Simulation summary

Formula	Symmetry	System	Method	Remark	Result
YOs4Ge2	P42/mnm, no. 136	-	PBEsol	-	magnetic moment per atom 0.00 μ_B/atom
cubic TaC(100)/TiSi2(001) (Cmcm), coincidence cell 2	-	-	r2SCAN+rVV10	-	W_sep 1.81 J/m2; minimum interfacial distance 1.89 angstrom; contact potential difference V_CPD -0.970 eV
ZnSe/Zn0.875Mg0.125Se on GaAs(001)	-	-	HSE06 with spin–orbit coupling	-	electron barrier from ZnSe into Zn0.875Mg0.125Se 0.00416 eV; hole barrier from ZnSe into Zn0.875Mg0.125Se 0.0960 eV; calculated bandgap of ZnSe 2.32 eV; calculated bandgap of Zn0.875Mg0.125Se 2.42 eV
ZrTa2B6	P6/mmm, no. 191	partner: Cu(111), face: (0 0 1)	r2SCAN+rVV10	-	work of adhesion to Cu(111) (r2SCAN+rVV10) 4.54 J/m2
cubic NaCl(100) grown on tetragonal Cu2ZnGeSe4(001)	-	-	r2SCAN+rVV10 with HSE06 band edges	-	hole barrier from NaCl into Cu2ZnGeSe4 -3.16 eV; electron barrier from Cu2ZnGeSe4 into NaCl 2.73 eV
orthorhombic YF3(010)/anti-Ruddlesden-Popper Ca4P2O(001)	-	-	r2SCAN+rVV10	-	W_sep 0.474 J/m2; minimum interfacial distance 2.32 angstrom; interface dipole potential 0.385 eV
cubic SrTe(100) grown on monoclinic HfZrO4(001) [ferroelectric hafnia (100)]	-	-	r2SCAN+rVV10 with HSE06 band edges	-	hole barrier from SrTe into HfZrO4 3.48 eV; electron barrier from HfZrO4 into SrTe -0.0379 eV
MoSi2(110)/ML GaSe contact	-	-	r2SCAN+rVV10	-	unrelaxed W_sep 0.563 J/m2; vertical distance between the monolayer and the surface 2.94 angstrom; WF of the contact 4.18 eV; ΔE_vac on adding the sheet -0.239 eV
fcc Cu(111)/fluorite ThO2(111)	-	-	r2SCAN+rVV10	-	minimum interfacial distance 2.14 angstrom; interface dipole potential 1.53 eV
Y3P(10-10) slab	P63/mmc, no. 194	-	PBEsol	-	surface energy 0.99 J/m2
trirutile MgSb2O6(100)/cubic GaN(100), coincidence cell 2	-	-	r2SCAN+rVV10	-	W_sep 3.46 J/m2; minimum interfacial distance 1.88 angstrom; interface dipole potential -0.761 eV
cubic Y2O3(110)/cubic Bi4Si3O12(110)	-	-	r2SCAN+rVV10	-	W_sep 1.52 J/m2; minimum interfacial distance 2.14 angstrom; interface dipole potential -1.24 eV
F-43m InP(100) on Pnma SrZrO3(010), fit 2	-	-	r2SCAN+rVV10	-	W_sep 1.24 J/m2; minimum interfacial distance 2.11 angstrom; interface dipole potential 0.386 eV
α-Al(100)/NaCl-type NaH(100)	-	-	r2SCAN+rVV10	-	minimum interfacial distance 1.79 angstrom; interface dipole potential 1.50 eV
orthorhombic CaTiO3(001)/cubic GaAs(110)	-	-	r2SCAN+rVV10	-	W_sep 1.24 J/m2; minimum interfacial distance 1.97 angstrom; interface dipole potential -1.74 eV
In0.25Ga0.75N/Al0.5625Ga0.4375N heterojunction grown on GaN(0001)	-	-	HSE06 with spin–orbit coupling	this method failed a lab check: barrier for holes	hole barrier from In0.25Ga0.75N into Al0.5625Ga0.4375N 0.600 eV